First-principles data

Q: What does r2SCAN meta-GGA give for Na₂CaP₄O₁₂ (space group P4/nbm)?
A: The principal component of the electric field gradient at the sodium site is 1.81 ×10²¹ V/m², the electric field gradient asymmetry η at the sodium nucleus is 0.55, the absolute value of eQV_zz/h at the sodium nucleus is 4.56 MHz, the highest nuclear quadrupole resonance frequency of sodium is 2.39 MHz, the principal component of the electric field gradient at the calcium site is 0.52 ×10²¹ V/m² and the electric field gradient asymmetry η at the calcium nucleus is 0.00.

Q: What does r2SCAN+rVV10 give for In₂GaTe₄ (space group I4̄2m)?
A: The principal component of the electric field gradient at the indium site is 3.26 ×10²¹ V/m², the electric field gradient asymmetry η at the indium nucleus is 0.00, the absolute value of eQV_zz/h at the indium nucleus is 60.8 MHz, the highest nuclear quadrupole resonance frequency of indium is 10.1 MHz, the principal component of the electric field gradient at the gallium site is 5.15 ×10²¹ V/m² and the electric field gradient asymmetry η at the gallium nucleus is 0.00.

Q: What does r2SCAN meta-GGA give for LaPd₃In₂ (space group Pnma)?
A: The principal component of the electric field gradient at the lanthanum site is 3.47 ×10²¹ V/m², the electric field gradient asymmetry η at the lanthanum nucleus is 0.71, the absolute value of eQV_zz/h at the lanthanum nucleus is 17.3 MHz and the highest nuclear quadrupole resonance frequency of lanthanum is 3.51 MHz.

Q: What does r2SCAN meta-GGA give for Mg₄ZnGa₂ (space group Cmcm)?
A: The principal component of the electric field gradient at the zinc site is 4.14 ×10²¹ V/m², the electric field gradient asymmetry η at the zinc nucleus is 0.79, the absolute value of eQV_zz/h at the zinc nucleus is 12.2 MHz, the highest nuclear quadrupole resonance frequency of zinc is 3.34 MHz, the principal component of the electric field gradient at the gallium site is -0.83 ×10²¹ V/m² and the electric field gradient asymmetry η at the gallium nucleus is 0.17.

Q: What does r2SCAN+rVV10 give for C₁₈H₁₆CoN₁₄O₂ (space group P1̄)?
A: The principal component of the electric field gradient at the cobalt site is -12.6 ×10²¹ V/m², the electric field gradient asymmetry η at the cobalt nucleus is 0.93, the absolute value of eQV_zz/h at the cobalt nucleus is 128 MHz, the highest nuclear quadrupole resonance frequency of cobalt is 24.8 MHz, the principal component of the electric field gradient at the oxygen site is -13.8 ×10²¹ V/m² and the electric field gradient asymmetry η at the oxygen nucleus is 0.74.

Task: estimate the r2SCAN meta-GGA result for La₁₂Ni₆Au (space group Im3̄).
Answer: principal component of the electric field gradient at the lanthanum site -6.50 ×10²¹ V/m², electric field gradient asymmetry η at the lanthanum nucleus 0.69, absolute value of eQV_zz/h at the lanthanum nucleus 32.4 MHz, highest nuclear quadrupole resonance frequency of lanthanum 6.59 MHz, principal component of the electric field gradient at the nickel site 6.64 ×10²¹ V/m² and electric field gradient asymmetry η at the nickel nucleus 0.48

Task: estimate the r2SCAN meta-GGA result for K3CaIrO6 (space group R-3c).
Answer: principal component of the electric field gradient at the potassium site -1.93 ×10²¹ V/m², electric field gradient asymmetry η at the potassium nucleus 0.96, absolute value of eQV_zz/h at the potassium nucleus 2.81 MHz, highest nuclear quadrupole resonance frequency of potassium 1.61 MHz, principal component of the electric field gradient at the calcium site -5.32 ×10²¹ V/m² and electric field gradient asymmetry η at the calcium nucleus 0.00

Q: What does r2SCAN+rVV10 give for C₅H₃ClCuN₂O₂ (space group Pbcm)?
A: The principal component of the electric field gradient at the copper site is -14.5 ×10²¹ V/m², the electric field gradient asymmetry η at the copper nucleus is 0.78, the absolute value of eQV_zz/h at the copper nucleus is 77.0 MHz, the highest nuclear quadrupole resonance frequency of copper is 42.2 MHz, the principal component of the electric field gradient at the oxygen site is -9.98 ×10²¹ V/m² and the electric field gradient asymmetry η at the oxygen nucleus is 0.83.

Task: estimate the r2SCAN meta-GGA result for Ca₂RhAg (space group P4/mmm).
Answer: principal component of the electric field gradient at the calcium site -1.70 ×10²¹ V/m², electric field gradient asymmetry η at the calcium nucleus 0.40, absolute value of eQV_zz/h at the calcium nucleus 1.68 MHz, highest nuclear quadrupole resonance frequency of calcium 0.354 MHz, principal component of the electric field gradient at the rhodium site -3.84 ×10²¹ V/m² and electric field gradient asymmetry η at the rhodium nucleus 0.00

Q: What does r2SCAN+U give for MnP₄O₁₁ (space group P2₁/c)?
A: The principal component of the electric field gradient at the manganese site is -0.68 ×10²¹ V/m², the electric field gradient asymmetry η at the manganese nucleus is 0.95, the absolute value of eQV_zz/h at the manganese nucleus is 5.45 MHz and the highest nuclear quadrupole resonance frequency of manganese is 1.45 MHz.

Q: What does r2SCAN meta-GGA give for MgRhAs (space group P6̄2m)?
A: The principal component of the electric field gradient at the magnesium site is 0.32 ×10²¹ V/m², the electric field gradient asymmetry η at the magnesium nucleus is 0.15, the absolute value of eQV_zz/h at the magnesium nucleus is 1.55 MHz, the highest nuclear quadrupole resonance frequency of magnesium is 0.463 MHz, the principal component of the electric field gradient at the rhodium site is -2.38 ×10²¹ V/m² and the electric field gradient asymmetry η at the rhodium nucleus is 0.46.

Q: What does r2SCAN meta-GGA give for NaBa₂ReN₄ (space group P2₁/m)?
A: The principal component of the electric field gradient at the sodium site is -0.73 ×10²¹ V/m², the electric field gradient asymmetry η at the sodium nucleus is 0.41, the absolute value of eQV_zz/h at the sodium nucleus is 1.83 MHz, the highest nuclear quadrupole resonance frequency of sodium is 0.941 MHz, the principal component of the electric field gradient at the rhenium site is 5.02 ×10²¹ V/m² and the electric field gradient asymmetry η at the rhenium nucleus is 0.34.